Calculated properties

Q: What does MS-B86bl give for Ta3Ga (Pm-3n)?
A: The density of states within about 0.2 eV of the Fermi level is 1.305 states/eV per atom.

Q: What does AM05 give for W2AlC (P63/mmc) (-2.25% biaxial strain in the (10-10) plane)?
A: The density of states within about 0.2 eV of the Fermi level is 0.547 states/eV per atom, the energy relative to the unstrained cell is 18.37 meV/atom and the mean in-plane stress, positive in tension is -10.29 GPa.

Q: What does PBEsol give for TiTa2Nb3 (P4/mmm) (+1.5% uniaxial strain along [110])?
A: The density of states within about 0.2 eV of the Fermi level is 1.627 states/eV per atom, the energy relative to the unstrained cell is 1.295 meV/atom and the uniaxial stress, positive in tension is 1.555 GPa.

Task: estimate the HSE06 result for Zn5Ag (P4/mmm).
Answer: density of states within about 0.2 eV of the Fermi level 0.231 states/eV per atom

As measured, CoNi3 (Fm-3m) has an ordered moment of 1.9 μB (for Co, neutron diffraction).
Task: estimate the HSE06 result for CoNi3 (I4/mmm) (remark: doubtful: it relaxed to a cell whose proportions differ from the given one's by over 8%).
Answer: density of states within about 0.2 eV of the Fermi level 0.326 states/eV per atom, spin polarisation near the Fermi level -35.79 % and largest spin moment on one atom 2.290 μB

Task: estimate the PBEsol result for Zr2CoNi (P21/m) (at 4 GPa).
Answer: density of states within about 0.2 eV of the Fermi level 0.808 states/eV per atom

Experiment gives Co (phase not stated) an ordered moment of 1.71 μB (for Co, net of 3d and 4s parts, neutron diffraction).
Task: estimate the HSE06 result for Co (Pm-3n).
Answer: density of states within about 0.2 eV of the Fermi level 0.368 states/eV per atom, spin polarisation near the Fermi level -43.21 % and largest spin moment on one atom 2.219 μB

Q: What does PBEsol give for full-Heusler MnCo2Al (-0.8% biaxial strain in the (001) plane)?
A: The density of states within about 0.2 eV of the Fermi level is 0.518 states/eV per atom, the mean Fermi velocity is 1.618 10⁵ m/s, the spin polarisation near the Fermi level is 85.66 %, the largest spin moment on one atom is 2.576 μB, the energy relative to the unstrained cell is 1.147 meV/atom and the mean in-plane stress, positive in tension is -2.068 GPa.